Calculated properties

Q: What does r²SCAN+rVV10 give for Cu2HgBeO5 (P2, no. 3) (remark: the magnetic order is undecided)?
A: The total magnetic moment per atom is 0.01 μ_B/atom.

Task: estimate the r²SCAN+rVV10 result for ScInHfS5 (P63mc, no. 186).
Answer: total magnetic moment per atom 0.00 μ_B/atom

Task: estimate the HSE result for Ni3CoO4 (R-3m, no. 166).
Answer: total magnetic moment per atom 0.00 μ_B/atom

Q: What does r²SCAN+rVV10 give for SnSiO4 (P21, no. 4)?
A: The total magnetic moment per atom is 0.00 μ_B/atom.

Task: estimate the r²SCAN result for RbRaAs (P63/mmc, no. 194).
Answer: total magnetic moment per atom 0.00 μ_B/atom

Q: What does r²SCAN+rVV10 give for Cu2Ge2Te3 (Cm)?
A: The total magnetic moment per atom is 0.00 μ_B/atom.

Q: What does r²SCAN+rVV10 give for BeAl2Sn2N4 (Pmc21, no. 26)?
A: The total magnetic moment per atom is 0.00 μ_B/atom.

Q: What does r²SCAN+rVV10 give for GeSe4 (P-4, no. 81)?
A: The total magnetic moment per atom is 0.00 μ_B/atom.

Task: estimate the r²SCAN+rVV10 result for Sc2Sn3N4 (R-3m, no. 166).
Answer: total magnetic moment per atom 0.00 μ_B/atom

Q: What does r²SCAN give for Zr2Zn2Sn (Fdd2)?
A: The total magnetic moment per atom is 0.00 μ_B/atom.

Task: estimate the r²SCAN result for Li4RhBeH4 (P4mm, no. 99).
Answer: total magnetic moment per atom 0.00 μ_B/atom

Q: What does r²SCAN+U+rVV10 give for ferric antimonate (FeSbO4) (I41md, no. 109)?
A: The total magnetic moment per atom is 0.00 μ_B/atom.

Task: estimate the r²SCAN+U+rVV10 result for Bi2Fe2O5 (Pna21).
Answer: total magnetic moment per atom 0.00 μ_B/atom

Q: What does r²SCAN give for Na3Zr2ClO6 (Cm, no. 8)?
A: The total magnetic moment per atom is 0.00 μ_B/atom.

Task: estimate the r²SCAN+rVV10 result for Zr2OSe3 (P-3m1, no. 164).
Answer: total magnetic moment per atom 0.00 μ_B/atom

Task: estimate the r²SCAN+rVV10 result for ZnFeAl2Te6 (P2, no. 3).
Answer: total magnetic moment per atom 0.01 μ_B/atom

Task: estimate the r²SCAN+U+rVV10 result for molybdenum trichloride oxide (MoOCl3) (P-421m, no. 113) (remark: the magnetic order is undecided).
Answer: total magnetic moment per atom 0.00 μ_B/atom

Q: What does r²SCANh give for NaTmZnWO6 (P21, no. 4) (remark: 4f moments left out)?
A: The total magnetic moment per atom is 0.00 μ_B/atom.

Task: estimate the r²SCAN result for Mn2NF (C2/m, no. 12).
Answer: total magnetic moment per atom 0.00 μ_B/atom

Q: What does r²SCAN give for K3MnO3 (P21/c)?
A: The total magnetic moment per atom is 0.00 μ_B/atom.

Task: estimate the r²SCAN result for La8Fe4Ti4SiAs3N12 (P4mm, no. 99).
Answer: total magnetic moment per atom 0.03 μ_B/atom

Task: estimate the r²SCAN result for Co4Si3 (P21/m, no. 11).
Answer: total magnetic moment per atom 0.42 μ_B/atom

Q: What does r²SCAN give for Sr2TeO5 (I4/mcm, no. 140)?
A: The total magnetic moment per atom is 0.00 μ_B/atom.

Q: What does r²SCAN give for Ti2GaSi (P21, no. 4)?
A: The total magnetic moment per atom is 0.00 μ_B/atom.